Calculated properties

We ran r2SCAN with spin–orbit coupling on orthorhombic N4 Sr3 W1 (Pmn21) and found that its r2SCAN gap with the coupling is 2.47 eV. When YNbCo2Sb2 (Pmn21) is calculated with r2SCAN with spin–orbit coupling, the r2SCAN gap with the coupling is 0.98 eV. We ran r2SCAN with spin–orbit coupling on rhombohedral Ag1 F7 Y2 (R-3m) and found that its r2SCAN gap with the coupling is 2.99 eV. We ran r2SCAN with spin–orbit coupling on cubic spinel zinc gallate and found that its r2SCAN gap with the coupling is 3.23 eV. When tetragonal Ag1 Na1 Po1 (P4/nmm) is calculated with r2SCAN with spin–orbit coupling, the r2SCAN gap with the coupling is 0.00 eV. We ran r2SCAN with spin–orbit coupling on tetragonal Ca1 Li2 S4 Sn1 (I-42m) and found that its r2SCAN gap with the coupling is 2.96 eV. When monoclinic Ca5 S4 Se1 (C2/m) is calculated with r2SCAN with spin–orbit coupling, the r2SCAN gap with the coupling is 2.61 eV. We ran r2SCAN with spin–orbit coupling on Sr3AlAs3 (Cmce) and found that its r2SCAN gap with the coupling is 1.25 eV. When orthorhombic Cs2 Cu2 S4 Zr1 (C222) is calculated with r2SCAN with spin–orbit coupling, the r2SCAN gap with the coupling is 2.18 eV. When monoclinic As2 Cu2 Na3 Rb1 (Pm) is calculated with r2SCAN with spin–orbit coupling, the r2SCAN gap with the coupling is 0.59 eV. When monoclinic K1 Pa1 Rb2 S4 (P2/m) is calculated with r2SCAN with spin–orbit coupling, the r2SCAN gap with the coupling is 1.54 eV. We ran r2SCAN with spin–orbit coupling on monoclinic Cl3 La2 O1 (C2/m) and found that its r2SCAN gap with the coupling is 1.29 eV.